Computed values

Calculations on ZrCoSi (space group Pnma) with r2SCAN yield a fractional change in magnetic moment per fractional change in volume of 3.86 and an incompressibility K of 164 GPa.

Calculations on Sr2Ca2IrO6 (space group C2) with r2SCAN yield a fractional change in magnetic moment per fractional change in volume of 0.10 and an incompressibility K of 113 GPa.

With r2SCAN, we obtain for VMoN2 (space group P63/mmc) a fractional change in magnetic moment per fractional change in volume of 4.38 and an incompressibility K of 288 GPa.

With r2SCAN, we obtain for YCo2Cu (space group R3m) a fractional change in magnetic moment per fractional change in volume of 0.78 and an incompressibility K of 103 GPa.

With r2SCAN+rVV10, we obtain for Cu2MnAlTe4 (space group I-42m) a fractional change in magnetic moment per fractional change in volume of 0.48 and an incompressibility K of 54.7 GPa.

Calculations on Fe3InSn2 (space group P6/mmm) with r2SCAN yield a fractional change in magnetic moment per fractional change in volume of 0.92 and an incompressibility K of 97.4 GPa.

Calculations on ScZr2Cu (space group P4mm) with r2SCAN yield a fractional change in magnetic moment per fractional change in volume of 0.64 and an incompressibility K of 89.0 GPa.

Calculations on SrLa2As2 (space group P4/mbm) with r2SCAN+rVV10 yield a fractional change in magnetic moment per fractional change in volume of 2.78 and an incompressibility K of 57.6 GPa.

Calculations on CsPtTeO6 (space group P312) with r2SCAN yield a fractional change in magnetic moment per fractional change in volume of 0.02 and an incompressibility K of 45.7 GPa.

Calculations on ZrMnGe2 (space group Pbam) with r2SCAN yield a fractional change in magnetic moment per fractional change in volume of 2.07 and an incompressibility K of 86.2 GPa.

Calculations on Ti2CoPd (space group P4/mmm) with r2SCAN yield a fractional change in magnetic moment per fractional change in volume of 2.48 and an incompressibility K of 160 GPa.

With r2SCAN, we obtain for Nb4MoS8 (space group P63/mmc) a fractional change in magnetic moment per fractional change in volume of 1.62 and an incompressibility K of 91.6 GPa.

Calculations on Fe3Ta2S8 (space group Pbam) with r2SCAN yield a fractional change in magnetic moment per fractional change in volume of 0.41 and an incompressibility K of 26.5 GPa.

Calculations on FeHf8Te6 (space group Pmmn) with r2SCAN yield a fractional change in magnetic moment per fractional change in volume of 3.06 and an incompressibility K of 64.9 GPa.

Calculations on NbPd5Al (space group P4/mmm) with r2SCAN yield a fractional change in magnetic moment per fractional change in volume of 4.56 and an incompressibility K of 177 GPa.

With r2SCAN+U, we obtain for ZnFeF5 (space group P-1) a fractional change in magnetic moment per fractional change in volume of -0.05 and an incompressibility K of 52.0 GPa.

Calculations on Ba2AgF6 (space group Cmce) with r2SCAN yield a fractional change in magnetic moment per fractional change in volume of 0.08 and an incompressibility K of 59.6 GPa.

Calculations on SrY(BO3)2 (space group C2/c) with r2SCAN yield a fractional change in magnetic moment per fractional change in volume of 0.14 and an incompressibility K of 68.7 GPa.

With r2SCAN, we obtain for Ti2Pd3 (space group C2/m) a fractional change in magnetic moment per fractional change in volume of 2.15 and an incompressibility K of 166 GPa.

Calculations on V5Ir4Pt (space group P4/mmm) with r2SCAN yield a fractional change in magnetic moment per fractional change in volume of 10.5 and an incompressibility K of 270 GPa.

With r2SCAN, we obtain for Rh2FeGa (space group Fm-3m) a fractional change in magnetic moment per fractional change in volume of 0.44 and an incompressibility K of 216 GPa.

With r2SCAN, we obtain for Y5SnSi2 (space group I4/mcm) a fractional change in magnetic moment per fractional change in volume of -0.43 and an incompressibility K of 65.4 GPa.

With r2SCAN, we obtain for Co3Rh2 (space group I4/mmm) a fractional change in magnetic moment per fractional change in volume of 0.54 and an incompressibility K of 221 GPa.

With r2SCAN, we obtain for Y2ScAuC (space group P4/mmm) a fractional change in magnetic moment per fractional change in volume of 17.9 and an incompressibility K of 92.9 GPa.